## BaCo(PO4)2 (R-3, no. 148)
r²SCAN+U results
dE_g/dP: -15.3 meV/GPa
calculated bandgap volume deformation potential αV: 0.99 eV
calculated volume deformation potential of the minimum direct band gap: 0.92 eV
log-log slope of magnetic moment versus volume: 0.96
bulk modulus −V(∂P/∂V): 65.0 GPa

## NdNi2Si2 (I4/mmm, no. 139)
r2SCAN results
interband contribution to ε2 at 3 eV: 9.9
interband contribution to ε2 at 5 eV: 8.8

## ZrRuIn5 (P4/mmm)
r2SCAN results
interband contribution to ε2 at 3 eV: 18
interband contribution to ε2 at 5 eV: 11

## CaMg6Ni6 (Immm, no. 71)
r2SCAN results
interband contribution to ε2 at 3 eV: 16
interband contribution to ε2 at 5 eV: 3.5

## HfAu2Zn (P63/mmc, no. 194)
r2SCAN results
avg. Bader charge (Hf): 1.89 e
avg. Bader charge (Au): -1.15 e
avg. Bader charge (Zn): 0.40 e

## Sr2Gd2Ge2O (I4/mmm)
r2SCAN results
magnetic polarization J: 0.89 T
spin polarization ratio at the Fermi level: 80 %

## MgCu4Al (F-43m, no. 216)
r2SCAN results
position of the reflectivity dip: 750 nm
reflectance at the dip minimum: 55 %

## EuAu2 (Imma, no. 74)
r2SCAN results
number of electrons in occupied 5d states per Eu atom: 1.6
band center ε_5d − EF of occupied Eu states: -3.31 eV
number of electrons in occupied 4f states per Eu atom: 6.9
band center ε_4f − EF of occupied Eu states: -0.37 eV
number of electrons in occupied 5d states per Au atom: 9.7
band center ε_5d − EF of occupied Au states: -4.57 eV

## AuAlSn (C2/m)
HSE06 results
calculated energy band gap: 0.00 eV

## Sc2Ni3IrGe4 (P-4m2, no. 115)
r2SCAN results
modulus of rigidity (G): 52.2 GPa
elastic modulus (E): 141 GPa
Poisson's ratio ν: 0.35
density: 8.20 g/cm^3
bulk modulus −V(∂P/∂V): 152 GPa
universal elastic anisotropy index: 0.42

## TiFe6Al5 (C2/m, no. 12)
r2SCAN results
net magnetic moment μ: 0.00 μB/atom

## BaSi6ON8 (Imm2, no. 44)
r2SCAN results
nearest-neighbour Si–O distance: 1.61 Å
nearest-neighbour Si–N distance: 1.67 Å
nearest-neighbour Ba–N distance: 2.81 Å